compound & system & functional & remark & result \\
\hline
bare Cu(111) & reaction Hacac → acac* + H* (by O-H scission; Hacac = acetylacetone (enol)), 0.88 nm² cell, gas at 10 Pa & transition-state theory on rev-vdW-DF2//r2SCAN+rVV10 & this method missed its lab check on sticking probabilities & Ea(from adsorbed state, 250 °C) in the Arrhenius rate law 0.90 eV; log10 of the surface reaction rate constant relative to the adsorbed state, k in s⁻¹, T = 250 °C 4.0; decadic logarithm of the reverse reaction rate constant, k in s⁻¹, at 250 °C 5.1; log10 of the reactive uptake coefficient at 250 °C -8.1 \\
amorphous Si3N4 with 4.3 NH2 and 4.3 NH per nm² & reaction NH2* + pyrrole → NC4H4* + NH3, 1.16 nm² cell, gas at 10 Pa & transition-state theory on optB88-vdW//r2SCAN+rVV10 & r2SCAN+rVV10 missed its lab check on sticking probabilities; its edge-sharing tetrahedra may be unusually reactive; one patch of a glass that a learned potential made; the slab has a lower form; with estimated vibrations & Ea(from adsorbed state, 250 °C) in the Arrhenius rate law 1.58 eV; log10 of the surface reaction rate constant relative to the adsorbed state, k in s⁻¹, T = 250 °C -3.7; decadic logarithm of the reverse reaction rate constant, k in s⁻¹, at 250 °C -0.5; log10 of the reactive uptake coefficient at 250 °C -13.0 \\
SiO₂ (amorphous, Si-CH₃ surface density 4.1/nm²) & reaction C-H* + RuO4 → C-(RuO4·H)*, 1.45 nm² periodic slab, gas held at 10 Pa & transition-state theory on rev-vdW-DF2//r2SCAN+rVV10 & this method missed its lab check on sticking probabilities; a lower, reacted state exists; may include the release of crowding strain; one patch of a glass that a learned potential made; the slab may have a lower form & Ea(from adsorbed state, 250 °C) in the Arrhenius rate law 1.21 eV; log10 of the surface reaction rate constant relative to the adsorbed state, k in s⁻¹, T = 250 °C -0.1; decadic logarithm of the reverse reaction rate constant, k in s⁻¹, at 250 °C -2.3; log10 of the gross forward rate per site in s⁻¹ at 250 °C, not corrected for the reverse reaction -8.1 \\
clean W(110) & reaction Mo(NMe2)4 → Mo(NMe2)3* + NMe2* (Mo(NMe2)4 = tetrakis(dimethylamido)molybdenum) at a full inhibitor layer of bis(dimethylamino)dimethylsilane (bound by SiMe2(NMe2)2 → SiC4H12N* + C2H6N*; 1.3 per nm²), less one molecule per cell,, 1.48 nm² periodic slab, gas held at 10 Pa & transition-state theory on optB88-vdW//r2SCAN+rVV10 & not checked against measurements; the inhibitors move aside, over an unknown barrier; with estimated vibrations & Ea(from adsorbed state, 250 °C) in the Arrhenius rate law 0.31 eV; log10 of the surface reaction rate constant relative to the adsorbed state, k in s⁻¹, T = 250 °C 10.1; decadic logarithm of the reverse reaction rate constant, k in s⁻¹, at 250 °C 5.7; log10 of the reactive uptake coefficient at 250 °C 0.0 \\
amorphous HfO₂ surface bearing 6.7 OH groups per nm² & reaction Ru(tmm)(CO)3 → Ru(tmm)(CO)2* + CO (Ru(tmm)(CO)3 = tricarbonyl(trimethylenemethane)ruthenium), 1.19 nm² periodic slab, gas held at 10 Pa & transition-state theory on optB88-vdW//r2SCAN+rVV10 & r2SCAN+rVV10 missed its lab check on sticking probabilities; one patch of a glass that a learned potential made; with estimated vibrations & Ea(from adsorbed state, 250 °C) in the Arrhenius rate law 1.50 eV; log10 of the surface reaction rate constant relative to the adsorbed state, k in s⁻¹, T = 250 °C -1.8; decadic logarithm of the reverse reaction rate constant, k in s⁻¹, at 250 °C 9.4; log10 of the reactive uptake coefficient at 250 °C -10.8 \\
amorphous Al₂O₃ surface bearing 7.2 OH groups per nm² & reaction O-H* + WCl5 → O-WCl4* + HCl at a full inhibitor layer of acetylacetone (enol) (bound by Hacac + OH* → C5H7O2* + H2O; 3.6 per nm²), less one molecule per cell,, 1.11 nm² periodic slab, gas held at 10 Pa & transition-state theory on optB88-vdW//r2SCAN+rVV10 & not checked against measurements; from a constrained structure, not a true saddle; one patch of a glass that a learned potential made; the slab has a lower form; the top may be a constrained point on the way into the layer; with estimated vibrations & Ea(from adsorbed state, 400 °C) in the Arrhenius rate law 0.61 eV; log10 of the surface reaction rate constant relative to the adsorbed state, k in s⁻¹, T = 400 °C 8.7; log10 of the reactive uptake coefficient at 400 °C -1.2 \\
amorphous Si2N2O with 1.7 NH2, 3.4 OH and 3.4 NH per nm² & reaction O-[C3H9Si]* + HfCl4 → O-HfCl3* + [C3H9Si]Cl at a full inhibitor layer of (dimethylamino)trimethylsilane (bound by SiMe3(NMe2) + H* → SiC3H9* + C2H7N; 2.5 per nm²), 1.18 nm² cell, gas at 10 Pa & transition-state theory on ωB97M-V//r2SCAN+rVV10 & not checked against measurements; its edge-sharing tetrahedra may be unusually reactive; one patch of a glass that a learned potential made; the slab has a lower form; with estimated vibrations & Ea(from adsorbed state, 250 °C) in the Arrhenius rate law 1.96 eV; log10 of the surface reaction rate constant relative to the adsorbed state, k in s⁻¹, T = 250 °C -5.8; decadic logarithm of the reverse reaction rate constant, k in s⁻¹, at 250 °C 3.0; log10 of the reactive uptake coefficient at 250 °C -17.1 \\
(2×1)-reconstructed Si₀.₅Ge₀.₅(100) with each dimer atom capped by one Cl & reaction Cl* + Ge2H6 → H* + GeH2(GeH3)Cl, 1.22 nm² periodic slab, gas held at 10 Pa & transition-state theory on ωB97M-V//r2SCAN+rVV10 & r2SCAN+rVV10 missed its lab check on sticking probabilities; a lower path may exist; a lower, reacted state exists; one random arrangement of the alloy & Ea(from adsorbed state, 250 °C) in the Arrhenius rate law 1.46 eV; log10 of the surface reaction rate constant relative to the adsorbed state, k in s⁻¹, T = 250 °C -2.5; decadic logarithm of the reverse reaction rate constant, k in s⁻¹, at 250 °C 0.1; log10 of the reactive uptake coefficient at 250 °C -16.1 \\
clean Ru(0001) & reaction Hf(NMe2)4 → C8H23HfN4* + H* (by C-H scission; Hf(NMe2)4 = tetrakis(dimethylamido)hafnium) at a full inhibitor layer of CF3COOH (bound by CF3COOH → C2O2F3* + ½ H2; 6.3 per nm²), less one molecule per cell,, 1.57 nm² periodic slab, gas held at 10 Pa & transition-state theory on r2SCAN+rVV10 & not checked against measurements; the adsorbed precursor is ionized, so this holds only at about one per cell; with estimated vibrations & Ea(from adsorbed state, 250 °C) in the Arrhenius rate law 0.66 eV; log10 of the frequency factor for reaction of the adsorbed molecule in s⁻¹ at 250 °C 8.6; log10 of the surface reaction rate constant relative to the adsorbed state, k in s⁻¹, T = 250 °C 2.3 \\
amorphous WO₃ with an OH density of 4.1 nm⁻², as a model of native W oxide & reaction [C4H9S]* + MoCl5 → Cl* + [C4H9S]MoCl4 at a full inhibitor layer of butanethiol (bound by BuSH + OH* → C4H9S* + H2O; 4.1 per nm²), less one molecule per cell,, 1.46 nm² periodic slab, gas held at 10 Pa & transition-state theory on HSE06-D3(BJ)//r2SCAN+rVV10 & not checked against measurements; from a constrained structure, not a true saddle; one patch of a glass that a learned potential made; with estimated vibrations & Ea(from adsorbed state, 400 °C) in the Arrhenius rate law 1.24 eV; log10 of the surface reaction rate constant relative to the adsorbed state, k in s⁻¹, T = 400 °C 3.9; log10 of the reactive uptake coefficient at 400 °C -2.6 \\
bare Mo(110) & reaction MoOF4 → MoOF3* + F* at a full inhibitor layer of aniline (bound by aniline → C6H6N* + ½ H2; 2.6 per nm²), 1.54 nm² cell, gas at 10 Pa & transition-state theory on rev-vdW-DF2//r2SCAN+rVV10 & not checked against measurements; each molecule is taken to wait as the bound ion; its electronic state is in doubt; the adsorbed precursor is ionized, so this holds only at about one per cell; the inhibitors move aside, over an unknown barrier; the top may be a constrained point on the way into the layer; with estimated vibrations & Ea(from adsorbed state, 400 °C) in the Arrhenius rate law 1.35 eV; log10 of the surface reaction rate constant relative to the adsorbed state, k in s⁻¹, T = 400 °C 1.8; log10 of the gross forward rate per site in s⁻¹ at 400 °C, not corrected for the reverse reaction -0.1 \\
amorphous Ta2O5 with 4.7 OH per nm² & reaction O-H* + Ru(EtCp)2 → O-Ru(EtCp)* + EtCpH (Ru(EtCp)2 = bis(ethylcyclopentadienyl)ruthenium) at a full inhibitor layer of ethanol (bound by EtOH + OH* → C2H5O* + H2O; 4.7 per nm²), less one molecule per cell,, 1.27 nm² cell, gas at 10 Pa & transition-state theory on r2SCAN+rVV10 & not checked against measurements; from a constrained structure, not a true saddle; one patch of a glass that a learned potential made; the slab has a lower form; with estimated vibrations & Ea(from adsorbed state, 250 °C) in the Arrhenius rate law 1.72 eV; log10 of the frequency factor for reaction of the adsorbed molecule in s⁻¹ at 250 °C 12.0; log10 of the surface reaction rate constant relative to the adsorbed state, k in s⁻¹, T = 250 °C -4.5; decadic logarithm of the reverse reaction rate constant, k in s⁻¹, at 250 °C 9.8; log10 of the reactive uptake coefficient at 250 °C -15.6 \\
wurtzite CoO(0001) with 5.7 bridging OH per nm² (a model of native cobalt oxide) & reaction MoO2Cl2 → MoO2Cl* + Cl*, 1.40 nm² periodic slab, gas held at 10 Pa & transition-state theory on rev-vdW-DF2//r2SCAN+rVV10 & this method missed its lab check on sticking probabilities; includes a rearrangement of the surface; other bonds change too; this method nearly closes the oxide's gap & Ea(from adsorbed state, 250 °C) in the Arrhenius rate law 0.57 eV; log10 of the surface reaction rate constant relative to the adsorbed state, k in s⁻¹, T = 250 °C 7.4; log10 of the gross forward rate per site in s⁻¹ at 250 °C, not corrected for the reverse reaction 4.2 \\
bare TiN(100) & reaction [C4H10O3Si]H* + MoO2Cl2 → [C4H10O3Si]MoOCl2(OH)* at a full inhibitor layer of butyltrihydroxysilane (bound by Si(nBu)(OH)3 → SiC4H11O3* + ½ H2; 5.6 per nm²), 1.78 nm² cell, gas at 10 Pa & transition-state theory on rev-vdW-DF2//r2SCAN+rVV10 & not checked against measurements; a higher saddle may lie on the way; with estimated vibrations & Ea(from adsorbed state, 400 °C) in the Arrhenius rate law 2.66 eV; log10 of the surface reaction rate constant relative to the adsorbed state, k in s⁻¹, T = 400 °C -9.4; decadic logarithm of the reverse reaction rate constant, k in s⁻¹, at 400 °C 12.5; log10 of the gross forward rate per site in s⁻¹ at 400 °C, not corrected for the reverse reaction -20.3 \\
amorphous TiO2 with 4.1 OH per nm² & reaction O-H* + HfCl4 → O-HfCl3* + HCl at a full inhibitor layer of acetic acid (bound by AcOH + OH* → C2H3O2* + H2O; 4.1 per nm²), less one molecule per cell,, 1.46 nm² cell, gas at 10 Pa & transition-state theory on rev-vdW-DF2//r2SCAN+rVV10 & not checked against measurements; one patch of a glass that a learned potential made; with estimated vibrations & Ea(from adsorbed state, 250 °C) in the Arrhenius rate law 0.48 eV; log10 of the surface reaction rate constant relative to the adsorbed state, k in s⁻¹, T = 250 °C 8.5; decadic logarithm of the reverse reaction rate constant, k in s⁻¹, at 250 °C 11.7; activation energy from the local Arrhenius slope for gaseous product desorption at 250 °C 0.29 eV; decadic logarithm of the rate constant for release of the gaseous product from the surface in s⁻¹ at 250 °C 13.0; log10 of the reactive uptake coefficient at 250 °C -0.1 \\
bare TiSi₂ (C54) (001) & reaction Mo(NMe2)4 → C8H23MoN4* + H* (by C-H scission; Mo(NMe2)4 = tetrakis(dimethylamido)molybdenum), 1.57 nm² periodic slab, gas held at 10 Pa & transition-state theory on optB88-vdW//r2SCAN+rVV10 & r2SCAN+rVV10 missed its lab check on sticking probabilities; other bonds change too; the slab has a lower form & Ea(from adsorbed state, 250 °C) in the Arrhenius rate law 0.60 eV; log10 of the surface reaction rate constant relative to the adsorbed state, k in s⁻¹, T = 250 °C 6.5; decadic logarithm of the reverse reaction rate constant, k in s⁻¹, at 250 °C 11.2; log10 of the reactive uptake coefficient at 250 °C 0.0 \\